Simulation summary

TaN(100) (cubic, clean, distorted), C atom (bonded to 3 H and Si; one of 4 alike) of intact adsorbed SiMe3(NHSiMe3), at a coverage of 0.65/nm² by PBEsol ΔSCF on r2SCAN+rVV10 geometries (remark: its lab check passed, but had no case like this; the thin slab distorts; the surface is metastable, as it has a lower form; the slab is probably too thin, so it may be 0.4 eV off; at best metastable, as a reacted form is lower; the hole is probably overscreened in this small cell) → core-level C 1s binding energy (from the Fermi level, calibrated to one measured line) 285.75 eV
the reaction chain-C6* → CCCC* + C2* on Si-terminated NiSi2(111), chain-C6: a chain of bare carbon atoms by RPBE//rev-vdW-DF2 (remark: not checked against measurements; the surface itself rearranges) → reaction energy (each species adsorbed separately) 1.01 eV
clean TiN(100), reaction [C4H7O]* + Mo(PhEt)2 → [C4H7O]Mo(PhEt)* + PhEt (Mo(PhEt)2 = bis(ethylbenzene)molybdenum) at a full inhibitor layer of butanal (bound by butanal → C4H7O* + ½ H2; 5.6 per nm²), less one molecule per cell,, 1.78 nm² supercell by optB88-vdW//r2SCAN+rVV10 (remark: not checked against measurements; from a constrained structure, not a true saddle; the true top may be higher) → transition-state energy (relative to the separated reactants) 0.32 eV, activation barrier (from the adsorbed state) 1.47 eV
neutral hydrolysis of the Si–C bond of the SiC or SiCO model cluster Si(OH)3-CH2SiH3 in water, extra explicit H2O: 3, medium: pure water, mechanism: associative by DLPNO-CCSD(T)/CBS//B3LYP-D4 plus ωB97M-V/SMD solvation (remark: this method missed its lab check; the change with temperature is unreliable) → log10 of the Eyring rate per bond in s⁻¹ (80 °C, in pure water) -17.3, log10 of the Eyring rate per bond in s⁻¹ (160 °C, in pure water) -13.5
gas-phase ion-pair formation e⁻ + GaH2(OtBu) → GaH2⁻ + OtBu⁺ (rearranged) + e⁻ by ωB97M-V//ωB97X-D3(BJ) (remark: not checked against measurements) → thermochemical threshold energy at 0 K 8.68 eV
aqueous conversion of [MoO2(C2H3O3)(OH)(H2O)] (distorted octahedral, singlet, ligand bound by 1 alcohol OH and 1 carboxyl O, protonated at coordinated alcohol O) to [MoO2(C2H3O3)(OH)] (trigonal bipyramidal, singlet, ligand bound by 1 alcohol O and 1 carboxyl O, protonated at carboxyl O), balanced by liquid water; ligand, in any protonation state: glycolate by r2SCAN-D4/SMD//B3LYP-D4 with no outer waters (remark: not checked against measurements) → standard Gibbs energy change at 25 °C -0.4 kJ/mol
reaction RuCl4* + AlH3* → AlH3Cl* + RuCl3* on the Al-terminated RuAl(100) surface by r2SCAN+rVV10//rev-vdW-DF2 (remark: this method puts whole depositions too far uphill; a bond is so stretched that an adsorbate may be little more than its pieces) → reaction energy (each species adsorbed separately) -0.51 eV
BaMg2Si2 [I4/mmm], r2SCAN structure by PBEsol + Boltzmann transport with a constant relaxation time (remark: the same calculation in r2SCAN missed its lab check on Hall coefficients for a constant mean free path) → ordinary weak-field Hall coefficient at 295 K (negative if electron-like) (field along a) 7.81 ×10⁻¹⁰ m³/C, ordinary weak-field Hall coefficient at 295 K (negative if electron-like) (field along c) 1.60 ×10⁻¹⁰ m³/C, ordinary weak-field Hall coefficient at 295 K (negative if electron-like) (averaged over directions) 5.74 ×10⁻¹⁰ m³/C
aqueous cleavage of the Si-O bond of SiF-O at a corner of the cage Si4O6, whose other corners bear H (a cluster model of SiO2) by H3PO4, 3 additional explicit H₂O, etchant at 1 mol L⁻¹, associative reaction path by ωB97M-V/SMD//B3LYP-D4 (remark: this method missed its lab check) → electronic energy of the reactant complex relative to the separated reactants -29.9 kJ/mol, electronic energy of the first transition state relative to the separated reactants (Si-O forms) -30.7 kJ/mol, electronic energy of the first intermediate relative to the separated reactants (adduct) -45.7 kJ/mol, electronic energy of the second transition state relative to the separated reactants (Si-O forms) -26.0 kJ/mol, electronic energy of the second intermediate relative to the separated reactants (adduct) -60.9 kJ/mol, electronic energy of the third transition state relative to the separated reactants (H transfer) -49.9 kJ/mol
surface reaction CH3NH(a) → CH3(a) + NH(a) over Ni-terminated Ni2Si(100) (δ phase, axes b < a < c) by rev-vdW-DF2 (remark: this method missed its lab check) → activation barrier from the adsorbed reactant 1.69 eV
AlN(0001), with NH2 on three in four of the top Al atoms and NH3 on the rest, band of the wag of NH2 bonded to Al (mixed with the torsion of NH2 bonded to Al; motion of the slab's own bonds; the 3rd highest in wavenumber of 3 such; 6 modes per cell), 1.0 nm² cell by rev-vdW-DF2 (remark: the slab has an unscreened polarization field) → harmonic wavenumber (intensity-weighted mean) 571 cm-1
the gas-phase ligand exchange BCl3 + AlH3 → BHCl2 + AlH2Cl by transition-state theory with Eckart tunneling on r2SCAN-D4//ωB97X-D3(BJ) (remark: not checked against measurements; in ωB97M-V at 300 °C it's limited by collisions, so only an upper bound; overstated, as the saddle lies below the reactants; a second search found a slower path, over a saddle) → log10 of the rate constant in cm³ molecule⁻¹ s⁻¹ (100 °C, high-pressure limit) -9.3, log10 of the rate constant in cm³ molecule⁻¹ s⁻¹ (200 °C, high-pressure limit) -9.3, log10 of the rate constant in cm³ molecule⁻¹ s⁻¹ (300 °C, high-pressure limit) -9.3, log10 of the rate constant in cm³ molecule⁻¹ s⁻¹ (400 °C, high-pressure limit) -9.2